Calculated properties

Calculations on the neutral Te vacancy (site 4 of 4) in monoclinic ordered Cd$_{0.4}$Hg$_{0.6}$S$_{0.2}$Te$_{0.8}$ (space group Cm, no. 8) (30-atom supercell, elemental reference states) with r²SCAN+D3(BJ)-ATM yield a ΔE$_f$ of 1.18 eV.
With rMS-RPBEl, we obtain for the neutral Bi vacancy in rhombohedral BiGaSnTe (space group R3m, no. 160) (28-atom supercell, elemental reference states) (remark: doubtful: it includes the strain energy of another functional's geometry) a ΔE$_f$ of 0.32 eV.
Calculations on the neutral Mo vacancy (14-fold site) in trigonal Hf$_5$Mo$_5$Ge$_6$ (space group P321, no. 150) (32-atom supercell, elemental reference states) with LDA (remark: doubtful: it includes the strain energy of another functional's geometry) yield a ΔE$_f$ of 0.95 eV.
With optB88-vdW, we obtain for the neutral Mg vacancy (site 2 of 3) in orthorhombic Mg$_5$Y$_6$Bi (space group Immm, no. 71) (24-atom supercell, elemental reference states) (remark: doubtful: it includes the strain energy of another functional's geometry) a ΔE$_f$ of 1.57 eV.